Compound  Space group  System  experimental value  Method  Remark  Result
cubic PbHgNaSb  No. 216  -  -  LAK  -  volume 31 Å³/atom
triclinic C₂₂H₂₄S₄  No. 2  -  -  r2SCAN+rVV10  -  formation energy per atom -0.1 eV per atom
MnFe2Ni  P4/mmm  -1.6% biaxial strain in the (001) plane  -  MEAM (force field)  -  volume 12 Å³/atom
In3AlGa2As3Sb3  P31m  -  -  r2SCAN  -  elastic constant C33 118.7 GPa; elastic constant C44 24.23 GPa; VRH Poisson's ratio 0.268; Vickers hardness (empirical model) 4.608 GPa; polycrystalline longitudinal elastic wave velocity v_l 4.262 km/s; polycrystalline transverse sound velocity 2.401 km/s
orthorhombic SnSi₅C₂  No. 25  -  -  PET-OMAD-S (machine-learned potential)  -  bulk modulus B 109 GPa
ZrTeSe4  C2/m  +3% biaxial strain in the (100) plane  -  HSE06+D3  -  cell parameter a 14.06 Å; b 3.953 Å; unit cell dimension c 6.984 Å; mass per unit volume 5.249 g/cc; average nearest-neighbor distance 2.732 Å; shortest Te–X distance (X in the first shell) 2.783 Å
CrFeIr2  P2/m  -  -  OFR2  doubtful  power reflection coefficient at 589 nm 67.77 %; n(589 nm) 5.084; imaginary part of the refractive index at 589 nm 5.106; n(193 nm) 0.921; imaginary part of the refractive index at 193 nm 2.471
tetragonal HgCu₂SiS₄  No. 121  under 4 GPa  -  HSE06  -  computed bandgap energy 1.8 eV
monoclinic HgIrS₄  No. 10  -  -  PBEsol  -  bulk modulus B 60 GPa
orthorhombic Ni₅CoFe₂  No. 47  -  -  PBEsol  -  cell parameter a 3.468 Å; b 3.527 Å; unit cell dimension c 6.924 Å; mass per unit volume 9.099 g/cc; average nearest-neighbor distance 2.446 Å
tetragonal Al₃GaNi₄La₂  No. 115  -  -  HSE06  -  volume 18 Å³/atom
orthorhombic SnZrSr₂O₆  No. 25  -  -  HSE06  -  computed bandgap energy 5.4 eV
monoclinic PdTe₅  No. 12  -  -  TM  -  volume 28 Å³/atom
monoclinic arsenic monoselenide  No. 14  under 6 GPa  AsSe (amorphous) at ambient pressure: optical gap = 1.55 eV (298 K, glass; edge at 15% transmission, 0.178 cm thick (absorption about 8 cm-1), optical transmission)  r2SCAN+rVV10  -  computed bandgap energy 0.7 eV
Ti8W  I4/mmm  -  -  HSEsol  -  volume 17 Å³/atom
L12-ordered Pt₃Cr  -  (110) in-plane biaxial strain of -3%  -  PBEsol+DMFT  -  maximum long-time d-shell magnetic moment in the paramagnetic phase 3.187 Bohr magnetons; instantaneous d-shell moment (maximum over sites) 3.512 Bohr magnetons
rhombohedral Sn₃Si₃C₈  No. 160  -  -  MACE-MPA-0 (machine-learned potential)  -  lowest Γ-point phonon frequency excluding acoustic modes (imaginary reported as negative) 52.99 cm^-1
CsKRhF6  P3m1  -  -  r2SCAN  doubtful  unit cell dimension c 4.870 Å
monoclinic NbTaI₆Br₂  No. 5  ε_[010] = +1.5%, uniaxial  -  PET-OMAD-S+D3(BJ) (machine-learned potential)  -  volume 30 Å³/atom
Nb3MoC2N2  P3m1  -  -  WC  -  formation energy per atom -0.8 eV per atom
tetragonal AlInB₂N₄  No. 121  -  -  WC  -  electron effective mass 0.34 m0
Heusler Co₂MnGe  -  (001) in-plane biaxial strain of +0.8%  -  PET-OMat-S (machine-learned potential)  -  E_strain 1.067 meV/atom; half-trace of the in-plane stress tensor (compression negative) 1.877 GPa
VRhCoPd  Pmmm  -  -  MS-PBEl  doubtful  net spin moment 0.2 μB per atom
tetragonal Co₂RuMgC  No. 123  -  -  r2SCAN  without LO-TO splitting  ω_max(Γ) 579 cm^-1
rhombohedral Pd₅Fe  No. 155  -  -  OFR2  -  N(E) within ~0.2 eV of E_F 0.808 states/eV per atom; degree of spin polarisation around E_F -51.28 %; maximum local spin moment 3.390 Bohr magnetons
orthorhombic PbSrGeSe₄  No. 40  [100]–[010] shear strain: +3.6%  -  r2SCAN  -  average nearest-neighbor distance 2.547 Å; shortest Se–X distance (X in the first shell) 2.364 Å; d_max from Se to its first coordination shell 2.377 Å
PdNi3  I4/mmm  -  -  PBEsol  -  polycrystalline transverse sound velocity 3.051 km/s; Debye temperature from elastic constants 449.7 K
tetragonal Al₄CuIr₅  No. 123  (001) in-plane biaxial strain of -1%  -  rMS-RPBEl  -  N(E) within ~0.2 eV of E_F 0.286 states/eV per atom
Cu2ZnGeS4  Aem2  -  -  PET-MAD-S 1.6 (machine-learned potential)  -  volume 19 Å³/atom
MgAuSb  P63mc  -  -  MACE-MPA-0 (machine-learned potential)  -  elastic constant C44 6.98 GPa; VRH Poisson's ratio 0.405; polycrystalline longitudinal elastic wave velocity v_l 2.798 km/s; polycrystalline transverse sound velocity 1.119 km/s; Debye temperature from elastic constants 132.0 K
Pd4Ni  I4/mmm  -  -  LDA  -  computed bandgap energy 0.0 eV
thortveitite-type indium disilicate  -  (010) in-plane biaxial strain of -4.5%  -  AK13  -  computed lowest direct band-gap energy E_dir 4.372 eV